Simulation summary

Compound	Theory	Remark	Result
NbAs(103) [I4₁md]/La₂Zr₂O₇(110) [Fd3̄m] junction	r2SCAN+rVV10	this method failed a lab check: work of separation	interfacial work of separation 0.68 J m⁻²
β-Ga₂O₃(100)–TiGe₂ interface	r2SCAN with HSE06 band edges	this method failed its lab check	electron barrier height 0.39 eV; hole barrier height 3.80 eV
SrZn₂P₂(101̄1) [P3̄m1] covered by SrNbO₃(010) [Pnma]	r2SCAN+rVV10 with HSE06 band edges	this method failed a lab check: a barrier's change between two metals on one substrate	electron barrier height 0.57 eV; hole barrier height 0.88 eV
ZnO(0001)–HfNi₂Si₂ interface	r2SCAN with HSE06 band edges	this method failed its lab check	electron barrier height -1.58 eV; hole barrier height 4.08 eV